Calculated properties

## tetragonal LiNaO (lithium sodium oxide) (space group P4/nmm)
PBE+D3(BJ) results
cell volume per atom: 9.9 Å³ per atom

## rhombohedral Bi₂Te₃ (bismuth(III) telluride) (space group R3̄m), +1.2% biaxial strain in the (0001) plane
PBE+D3 results
energy relative to the unstrained structure: 1.972 meV/atom
average in-plane stress (tensile positive): 0.749 GPa

## KAu3S2 (space group C2/m)
PBE results
E_form: -0.33 eV atom⁻¹

## Ti2InCN2 (space group Cm)
PBE results
remark: doubtful: the average over energy may be far from the value at the Fermi level itself, and can even change the other way
density of electronic states g(E) within roughly 0.4 eV on either side of the Fermi level: 0.294 states/eV per atom

## orthorhombic Y₃ScO₆ (yttrium scandium oxide) (space group Cmc2₁)
LDA results
remark: doubtful: it includes the strain energy of another functional's geometry
ΔE relative to P3m1: -26.81 meV/atom

## cubic CsO₄Cl (space group F4̄3m), +1% uniaxial strain along [110]
PBE results
remark: doubtful
harmonic mean of the directional hole effective masses: 4.280 m₀

## monoclinic ordered Sn₁.₅Ge₀.₅SiN₄ (space group Pm), +2% biaxial strain in the (001) plane
PBE results
energy relative to the unstrained structure: 7.252 meV/atom
average in-plane stress (tensile positive): 4.175 GPa

## monoclinic ordered MoVS₃.₅Se₀.₅ (space group Pm), -3% uniaxial strain along [001]
LDA results
magnetic moment: 0.00 μB/atom